[r²SCAN+rVV10//rev-vdW-DF2] N(CH₃)₂ ligand loss, Al(N(CH₃)₂)3* → Al(N(CH₃)₂)2* + N(CH₃)₂*, on the Al/Sc-terminated Al₃Sc(111) surface carrying 5.4 preadsorbed I atoms per nm², cell cross-section 2.03 nm^2 (remark: the same calculation in rev-vdW-DF2 missed its lab check on clean surfaces' barriers; any barrier to entering the layer is left out): energy of the activated complex relative to the reactant in the gas phase = 0.20 eV
[ωB97X-D3(BJ)] gaseous NbF5(py)⁻, doublet, anion of: pentafluoro(pyridine)niobium: maximum Hirshfeld net spin (α − β) at any one fluorine centre = 0.05, Hirshfeld spin population of the py ligand = 0.03
[r²SCAN-D4//ωB97X-D3(BJ)] the gas-phase oxygen transfer IrCl(CO)3 + N2O → IrOCl(CO)3 + N2 (remark: the same calculation in ωB97M-V missed its lab check on transition metals' reaction enthalpies; a species has a lower, rearranged form): ΔH of reaction at 298 K = 9.9 kJ mol⁻¹
[LAK on r²SCAN geometries] In-substituted cubic ZnS (F-43m) ([In] = 1.6×10²¹ cm⁻³, 6.25% of Zn sites), neutral dopants arranged periodically, fixed undoped r2SCAN cell, without spin-orbit interaction (remark: not checked against measurements; one dopant per cell can't show mixed charge states): number of itinerant carriers in the host bands per dopant = 0.00